{"compound": "amorphous InZnO_x (In/Zn = 5/1)", "system": "In atom (bonded to 6 O at 2.09 to 2.34 Å), pristine, quenched model 1", "method": "HSE06 on r2SCAN geometries", "remark": "such values missed their lab check, which had only other elements; a learned potential made the glass", "quadrupole coupling constant C_Q of ¹¹⁵In [MHz]": -165}
{"compound": "gaseous Zr(allyl)Cl3⁺", "system": "doublet, cation of: (allyl)trichlorozirconium", "method": "ωB97X-D3(BJ)", "E_ZPE [eV]": 1.986}
{"compound": "niobium", "space_group": "Im-3m, cubic", "system": "exchange of a host Nb atom with a neighboring Nb vacancy, migration path of 2.86 Å, initial-to-final site vector (0.5, 0.5, 0.5) in crystal coordinates", "method": "r2SCAN meta-GGA", "remark": "not checked against measurements", "migration energy Em [eV]": 0.63}
{"compound": "isolated system of one neutral lithium atom and one neutral bismuth atom", "system": "lowest electronic state found, interaction energy divided by the bare nuclear Coulomb repulsion", "method": "scalar-relativistic r2SCAN", "remark": "not checked against measurements; lacks spin-orbit coupling, which matters here", "screening function at an interatomic distance of 0.7 Å": 0.0319, "screening function at an interatomic distance of 0.8 Å": 0.0231, "screening function at an interatomic distance of 0.9 Å": 0.0166, "screening function at an interatomic distance of 1 Å": 0.0121, "screening function at an interatomic distance of 1.1 Å": 0.00891, "screening function at an interatomic distance of 1.2 Å": 0.00663}
{"compound": "amorphous SiO2 surface with Si-CH3 species at an areal density of 4.1 nm⁻²", "system": "surface O atom (bonded to 2 Si, and to Hf of the adsorbate; 1.5 Å below the adsorbate-free surface's top heavy atom; one of 2 alike) beside intact adsorbed HfI4, 0.69 nm⁻² coverage", "method": "PBEsol ΔSCF on r2SCAN+rVV10 geometries", "remark": "its lab check passed, but had no case like this; one small patch, and a learned potential made the glass; at best metastable, as a reacted form is lower", "O 1s XPS peak position on a binding-energy scale zeroed at the adsorbate-free surface's vacuum level and calibrated with one measured line [eV]": 537.73, "EB(O 1s) − EB(substrate O 1s) [eV]": 0.43}
{"compound": "gas-phase negative ion formation via e⁻ + WCl2(OH) → WCl(OH) + Cl⁻", "method": "B2GP-PLYP-D3(BJ)//ωB97X-D3(BJ)", "remark": "not checked against measurements; a ground state's spin is unsure", "thermochemical threshold at 0 K [eV]": 0.72}
{"compound": "amorphous indium gallium zinc oxide with an atomic ratio of In:Ga:Zn = 2:1:1", "system": "O atom (bonded to 1 In and 2 Ga at 1.83 to 2.27 Å), pristine, quenched model 5", "method": "r2SCAN meta-GGA", "remark": "such values missed their lab check; a learned potential made the glass", "¹⁷O quadrupole coupling constant (C_Q) [MHz]": 4.12, "ηQ": 0.32}
{"compound": "amorphous GaZnO_x (Ga/Zn = 1/2)", "system": "O atom (bonded to 1 Ga and 3 Zn; 2.87 Å from the defect) at an O vacancy holding two H (charge +2; as one H on metal and a hydroxyl; the missing O was bonded to 1 Ga and 3 Zn; nearest metals Ga at 1.9 Å, Zn at 1.9 Å, Zn at 2.1 Å, Zn at 2.8 Å and Zn at 3.3 Å)", "method": "r2SCAN meta-GGA", "remark": "such values missed their lab check; a learned potential made the glass", "¹⁷O quadrupole coupling constant (C_Q) [MHz]": 3.57, "ηQ": 0.46}
{"compound": "an extra Mo atom in organosilicate glass (SiCOH) with one methyl group to each Si", "system": "charge 0, mean over cells", "method": "PBEsol on r2SCAN geometries", "remark": "not checked against measurements; the glass is a bond-switching model; charge or spin leaves the guest in some cells; an electronic state is unsure; a lower path may be missing", "Em (10 Å, from lowest-energy site) [eV]": 3.07}
{"compound": "Hf0.5Zr0.5O2 (Pca2₁) doped with Ti at 6.25% of the cation sublattice", "system": "film constrained in plane to the (111) net of the polar phase, biaxially strained by +3%, own lowest-energy orientation, alloy modeled by one Hf15Zr15Ti2O64 SQS", "method": "r2SCAN+rVV10", "cell volume normalised by the number of cation sites [Å³]": 34.42, "average in-plane normal stress, (σ1 + σ2)/2, tension positive [GPa]": 6.7}
{"compound": "the reaction SiH* → H* + Si* on Mo(110) precovered with 14.3 Si per nm²", "system": "1.12 nm² cell", "method": "harmonic transition-state theory on RPBE//rev-vdW-DF2", "remark": "the surface itself rearranges; the layer rearranges into a higher form than its reference, and a lower one may exist", "log10 of the reverse rate coefficient in s⁻¹ per surface site at 300 °C, for unit coverages of the reacting species": 7.9}
{"compound": "adsorbed Ru monomer on a pseudomorphic Ag double layer on W(110)", "method": "DFT (PBEsol)", "remark": "not checked against measurements; the adatom is partly embedded, or the surface buckles under it; probably depends on the cell's size; the added element's arrangement is assumed", "Ed (hopping, easiest direction) [eV]": 0.493, "surface exchange barrier [eV]": 0.854}
{"compound": "V_O close to the interface in SiO2/Si(001) model 2", "system": "at a depth of 2.5 Å in amorphous SiO2 from interface 1, 2-fold coordinated by Si", "method": "HSE06 hybrid DFT", "remark": "one site in one model; this method missed its lab check", "effective correlation energy U for defect charge q = +1 [eV]": -1.65}
{"compound": "gas-phase reaction TeH → Te + H", "method": "PBE0-D3(BJ)", "remark": "spin-orbit coupling is treated only roughly", "initial-state Te-H bond length for the ligand that is lost [Å]": 1.659, "summed Wiberg-Mayer bond order to the departing ligand": 1.00, "relaxed force constant (1/compliance constant) of the scissile bond [N/m]": 273, "net Bader charge on the leaving group in the reactant [e]": -0.21, "ΔE_elec for dissociation into unrelaxed fragments [kJ mol⁻¹]": 284}
{"compound": "gas-phase reaction Al(C2H5)2(CH3O) → Al(C2H5)(CH3O) + C2H5", "method": "PBE0-D3(BJ)", "remark": "not checked against measurements", "reaction enthalpy at 298 K [kJ mol⁻¹]": 301.0, "entropy change of the reaction at 298 K and 1 bar [J/(mol K)]": 191}
{"compound": "an extra C atom in amorphous TiSi", "system": "in one cell, at the highest saddle of the easiest endless path, with nearby atoms Si 1.87, Si 1.93, Ti 2.01, Ti 2.05, Ti 2.39 Å away, without zero-point energy", "method": "r2SCAN meta-GGA", "remark": "not checked against measurements; for H in metallic glasses such barriers are mostly above the measured ones; a learned potential made the glass", "activation energy of permeation (per atom, from diamond) [eV]": 1.40, "activation barrier for diffusion [eV]": 2.32}
{"compound": "Mo(HF)(NH)* dissociation to Mo(NH)* + HF* on β-Mo2N(001) (Mo/N termination)", "method": "r2SCAN+rVV10//rev-vdW-DF2", "remark": "this method puts whole depositions too far uphill; the program warned about an electronic state", "reaction energy with each species adsorbed separately [eV]": 0.28}
{"compound": "a-Al2O3 with a surface OH coverage of 7.2 per nm²", "system": "reaction O-H* + MoCl5 → O-MoCl4* + HCl at a full inhibitor layer of butyltrihydroxysilane (bound by Si(nBu)(OH)3 + OH* → SiC4H11O3* + H2O; 3.6 per nm²), less one molecule per cell,, 1.11 nm² periodic slab, gas held at 10 Pa", "method": "transition-state theory on r2SCAN+rVV10", "remark": "not checked against measurements; a product has no bond to the surface, and might desorb; an unconfirmed saddle; one patch of a glass that a learned potential made; the reference layer relaxed to a lower form; the slab has a lower form; with estimated vibrations", "log kb (base 10, backward reaction, s⁻¹) at 400 °C": 11.8}
{"compound": "Pt(111)/Pca2_1-Hf0.5Zr0.5O2(111)/Pt(111) junction in short circuit", "system": "6 cation planes thick, ordered alloy, fcc Pt strained to fit the film, abrupt single-domain model, polarization counted from cubic fluorite, polarized from bottom to top, with one O vacancy just above cation plane 1 from the bottom (by its place in the cubic fluorite), on a site that is fourfold in the bulk, one per 45 Å², neutral cell, planes counted from the interface that the polarization points away from", "method": "r2SCAN+rVV10", "remark": "not checked against measurements; an electrode reconstructed", "out-of-plane polar displacement of cations relative to anions in cation layer 1 [Å]": -0.20, "out-of-plane polar displacement of cations relative to anions in cation layer 2 [Å]": 0.16, "out-of-plane polar displacement of cations relative to anions in cation layer 3 [Å]": 0.16, "out-of-plane polar displacement of cations relative to anions in cation layer 4 [Å]": 0.18, "out-of-plane polar displacement of cations relative to anions in cation layer 5 [Å]": 0.17, "out-of-plane polar displacement of cations relative to anions in cation layer 6 [Å]": 0.23}
{"compound": "cobalt monosilicide", "space_group": "P213, cubic", "system": "freestanding 2.41-nm-thick (100)-oriented thin film, 44-atomic-layer slab, Co/Si termination on both sides, each cleaved 0.87 Å above the next Co/Si layer, in-plane current along the more conductive <100> direction at 300 K", "method": "r2SCAN meta-GGA", "remark": "not checked against measurements; magnetic here, unlike the bulk, perhaps spuriously; functionals differ widely on its moments", "ballistic Landauer conductance per unit width at μ − EF = -0.2 eV [G₀/nm]": 7.22, "ballistic Landauer conductance per unit width at μ − EF = -0.1 eV [G₀/nm]": 4.20, "ballistic Landauer conductance per unit width at μ − EF = +0.1 eV [G₀/nm]": 5.86, "ballistic Landauer conductance per unit width at μ − EF = +0.2 eV [G₀/nm]": 5.90}
{"compound": "sphalerite-structure Al0.67Sc0.33N:B (2.08 at.% of cations)", "system": "unstressed, disorder represented by a single Al31Sc16BN48 quasirandom cell", "method": "HSE06 on r2SCAN+rVV10 geometries", "remark": "not checked against measurements", "valence band offset relative to the wurtzite phase (anion-aligned) [eV]": -0.27, "LUMO level relative to the wurtzite phase's LUMO, aligned at the anions [eV]": -0.48}
{"compound": "CaAuAl", "space_group": "Pnma, orthorhombic", "system": "crystal structure from r2SCAN, cell edges b, a, c in order of increasing length", "method": "LAK + Boltzmann transport with a constant mean free path", "remark": "not checked against measurements", "three-axis average of the transverse orbital MR at a field-mean free path product of 100 T nm [%]": 1.9, "three-axis average of the transverse orbital MR at a field-mean free path product of 1000 T nm [%]": 45, "orbital Δρ/ρ (B ∥ I, three-axis average, Bℓ = 100 T nm) [%]": 0.85, "orbital Δρ/ρ (B ∥ I, three-axis average, Bℓ = 1000 T nm) [%]": 16}
{"compound": "cubic strontium titanate", "space_group": "Pm-3m, cubic", "system": "substitutional phosphorus on the oxygen site", "method": "DD-RSH-CAM", "remark": "a further charge may be stable; this method missed its lab check", "max. stable charge state q [e]": 5, "lowest stable charge state q [e]": -1}
{"compound": "wurtzite Al0.67Sc0.33N with Si on 12.5% of the cation sites and compensating vacancies on 4.17% of the cation sites", "system": "stress-free, one quasi-random Al24Sc16Si6N48 cell, lowest unconstrained path found for polarization reversal in 48 formula units", "method": "HSE06 on r2SCAN+rVV10 geometries", "remark": "not checked against measurements", "ferroelectric switching energy barrier [meV per formula unit]": 39.4}